First-principles data

Within r2SCAN ΔSCF on HSE06 geometries, a Zr atom (bonded to 5 O at 1.98 to 2.20 Å; 8.6 Å from the defect's centre; 0.7 Å into the amorphous SiO2 from the SiO2/ZrO2 interface nearest the channel's upper face) at interstitial H (charge +1; 0.9 Å into the Si from the Si/SiO2 interface at the channel's upper face) in a stack of ZrO2/SiO2 on Si(001) (remark: atoms' shifts narrowly missed their lab check; one small model of the interface; a final state kept from drawing electrons into an empty level; includes this model's interface dipole) is found to have a core-level Zr 3d binding-energy shift (relative to the mean line inside the amorphous ZrO2 without the defect) of 0.71 eV.

the reaction SiH3N(CH3)2* → SiH2N(CH3)2* + H* on Si-terminated tetragonal MoSi2(112) precovered with 16.9 Si per nm² (1.24 nm² cell) was studied in r2SCAN+rVV10//rev-vdW-DF2 (remark: the same calculation in rev-vdW-DF2 missed its lab check on clean surfaces' barriers; the layer has a lower arrangement that the search missed; the surface itself rearranges; the layer rearranges into a lower form than its reference), where its energy of the transition state relative to the gas-phase reactant equals -0.17 eV.

HfCp2(NH)Cl2 adsorbed on Hf/N-terminated HfN(100) was studied in rev-vdW-DF2 (remark: this method missed its lab check), where its formation energy (against Hf(s), CH4(g), HCl(g), NH3(g) and H2(g)) equals 3.48 eV.

Ru on Cd's site in zinc-blende CdTe (space group F-43m) (net spin 4 μB at charge 0 and 3 μB at charge -1) was studied in HISS (remark: such barriers missed their lab check, and real ones can be far lower), where its classical capture barrier from the configuration-coordinate curves (electron capture at charge 0) equals 0.26 eV, its Marcus capture barrier (electron capture at charge 0) equals 0.27 eV and its Marcus capture barrier (hole capture at charge -1) equals 2.47 eV.

Within PBEsol on rescaled r2SCAN geometries, an isolated [110] nanowire with a diameter of 1.94 nm, made of cobalt disilicide (space group Fm-3m, cubic) (89-atom Co30Si59 repeat unit) is found to have a density of states at the Fermi level of 0.516 states/(eV atom).

Within PBEsol (partly with r2SCAN force constants) + T-matrix and Boltzmann transport, As at the Hf position (AsHf) in m-hafnium oxide (direction-averaged, defect charge +1, carrier-phonon scattering not included) (remark: the same calculation in r2SCAN missed its lab check on dopants that give free carriers; the defect's scattering is probably a little low; the host's anharmonic force constants fit less well than usual) is found to have a threshold defect concentration (lowering the lattice thermal conductivity at 300 K by 10%) of 6e+19 cm⁻³ and a threshold defect concentration (lowering the lattice thermal conductivity at 300 K by 50%) of 9.9e+20 cm⁻³.

Within HSE06+D3(BJ), an O dangling bond (backed by one Si) with added H near the interface of amorphous SiO2 on monolayer MoS2 (0.8 Å from interface 2 on the amorphous SiO2 side) (remark: one site in one model; includes a wider rearrangement of the stack; a lower structure may be missing; this method missed its lab check) is found to have a binding energy (positive if bound) relative to interstitial H 5.1 Å into the amorphous SiO2 (Fermi level at the VBM of monolayer MoS2) of 1.73 eV.

An O atom (bonded to 1 In, 1 Ga and 2 Zn; 3.06 Å from the defect) at interstitial H (charge -1; as a hydroxyl; nearest metals Ga at 2.3 Å, Zn at 2.4 Å, In at 3.0 Å, Ga at 3.1 Å and In at 3.1 Å) in amorphous In-Ga-Zn oxide (In:Ga:Zn = 1:1:2) was studied in DFT (r2SCAN) (remark: such values missed their lab check; a learned potential made the glass; it may ionize in a larger cell; metals trap two of the electrons, and in HSE06 such forms are almost never as stable as charge +1), where its quadrupole coupling C_Q of ¹⁷O equals -3.06 MHz and its field-gradient asymmetry η equals 0.63.

Na at the Al position (NaAl) in wurtzite aluminum nitride (space group P63mc, hexagonal) (overall spin moment 3 μB when the defect charge is +1, 2 μB when it is 0) was studied in HISS (remark: the spin is unsure; such values missed their lab check), where its vertical emission energy if radiative (electron capture at charge +1) equals 4.40 eV, its vertical photoionization energy (electron release from charge 0) equals 6.11 eV, its vertical emission energy if radiative (hole capture at charge 0) equals 0.50 eV and its vertical photoionization energy (hole release from charge +1) equals 2.21 eV.

Within transition-state theory on r2SCAN+rVV10, the reaction In-O + H2S → In-SH + H-O of one molecule with one In-O bond in InGaZnO4 in non-crystalline form (one typical site with d(In–O) = 2.12 Å, CN(attacked In) = 5 O, CN(leaving O) = 4 In, ∠In–O–In = 90°, 99° and 117° to this bond) (remark: not checked against measurements; a learned potential made the glass; other bonds change too; the search is unsure in glasses with a metal; the attacked bond doesn't fully break; no tunnelling or back reaction) is found to have a log10 of the rate per bond in s⁻¹ (in equilibrium with the gas at 1 bar, 400 °C) of -25.0 and a log10 of the rate per bond in s⁻¹ (in equilibrium with the gas at 1 bar, 900 °C) of -12.4.

Cl at the C position next to P at the C position (ClC–PC) in 4H-silicon carbide (space group P63mc, hexagonal) (4H polytype, charge -1, spin 1/2, on the hexagonal site of C and the quasi-cubic site of C, about C1 symmetry, nucleus: Cl with 2 Si at 2.13 to 2.38 Å, part of the defect, 2.38 Å from the atom with the most spin) was studied in PBEsol on HSE06 geometries (remark: probably depends on the cell's size; the isotropic part lacks core polarization; in a test radical the isotropic part was over 25% off the all-electron value), where its isotropic ³⁵Cl hyperfine coupling a equals 26.0 MHz and its axial ³⁵Cl hyperfine coupling b (A∥ = a + 2b) equals 2.38 MHz.

the reaction Ru(dmbd)(CO)3* → Ru(dmbd)(CO)2* + CO* on Ru(10-15) precovered with 5.9 CO per nm² (1.69 nm² cell, dmbd: 2,3-dimethylbutadiene) was studied in harmonic transition-state theory on rev-vdW-DF2 (remark: this method missed its lab check on clean surfaces' barriers; no saddle, and the path may rise further; may be too fast, as any rise to the separated fragments isn't counted), where its log10 of the forward rate constant in s⁻¹ (200 °C) equals 9.5, its log10 of the forward rate constant in s⁻¹ (300 °C) equals 10.0 and its log10 of the forward rate constant in s⁻¹ (400 °C) equals 10.4.

AlH(CH3) adsorbed on Al-terminated RuAl(100) precovered with 11.2 CO per nm² (1.07 nm² cell) was studied in optB88-vdW//rev-vdW-DF2 (remark: the same calculation in rev-vdW-DF2 missed its lab check on clean surfaces; the layer rearranges into a higher form than its reference, and a lower one may exist; an adsorbed state may be short-lived), where its formation energy (against Al(s) and CH4(g)) equals 0.67 eV.

Cu at the Al position (CuAl) in cubic aluminum antimonide (chemical potentials referenced to the elemental phases) was studied in rev-vdW-DF2 with HSE06 band edges (remark: not checked against measurements), where its formation energy with Fermi level in mid gap equals 1.30 eV and its most stable charge with Fermi level in mid gap equals -2 e.

Within DFT (r2SCAN), a N self-interstitial next to a N self-interstitial (N(i)–N(i)) in α-gallium nitride (charge +1, C1 symmetry, local vibrational mode: the 4th highest of 7) (remark: may lie within the host's longitudinal optical band) is found to have a share of the mode's kinetic energy (on an N 1.40 Å from the defect's N, the higher in share of 2 such) of 0.53, a share of the mode's kinetic energy (on an N 1.40 Å from the defect's N, the lower in share of 2 such) of 0.17, a share of the mode's kinetic energy (on one of the defect's two N) of 0.11 and a share of the mode's kinetic energy (on the other of the defect's two N) of 0.07.

Within r2SCAN ΔSCF on r2SCAN+rVV10 geometries, a C atom (bonded to 2 O, and to Ge of the surface) of intact adsorbed CO2 on adsorbate-free (100) surface of Si0.5Ge0.5 with p(2×2)-ordered tilted dimers (adsorbate coverage of 0.82 per nm²) (remark: not checked against measurements; one random arrangement of the alloy; less sure, as electrons probably drifted into a level that the hole pulls down) is found to have a core-level C 1s binding-energy shift (relative to C bonded to 2 O in gaseous CO2) of -5.62 eV and a final-state (screening) part of the C 1s shift (relative to C bonded to 2 O in gaseous CO2) of -4.40 eV.